First-principles data

Calculations on RuRh2In3 (I4/mmm, no. 139) (+1.5% biaxial strain in the (001) plane) with WC yield a theoretical band gap of 0.00 eV. Calculations on YHBrI (P-3m1, no. 164) with HSE06+D3(BJ) yield a theoretical band gap of 3.96 eV. With HSE, we obtain for Pb3Mg3S2Se4 (P-3m1, no. 164) a theoretical band gap of 0.95 eV. With r2SCAN+SOC, we obtain for YLu2Sc3Pd6 (Immm, no. 71) a theoretical band gap of 0.00 eV. With r²SCAN, we obtain for Y2FeAu (P4/mmm, no. 123) (-0.75% biaxial strain in the (001) plane) a theoretical band gap of 0.00 eV. Calculations on InAlWS6 (P-31c, no. 163) with GGA-PBEsol yield a theoretical band gap of 0.00 eV. Calculations on RbIn2TlSe4 (P-6m2) with HSE yield a theoretical band gap of 1.43 eV. Calculations on Sn5Ge2Si3 (R3m) with GGA-PBEsol yield a theoretical band gap of 0.00 eV. With GW (G0W0@r2SCAN), we obtain for AgNCO (R3m, no. 160) (on the lattice of NaNCO) a theoretical band gap of 3.89 eV. Calculations on CaLaPd2As2 (P-3m1) with BEEF-vdW yield a theoretical band gap of 0.00 eV. With non-SCC DFTB+LJ (tight binding), we obtain for phenanthrene (C14H10) (at 1 GPa) a theoretical band gap of 3.45 eV. With vdW-DF2, we obtain for C5H4O3 (P2_1/c, no. 14) (at 8 GPa) a theoretical band gap of 3.05 eV.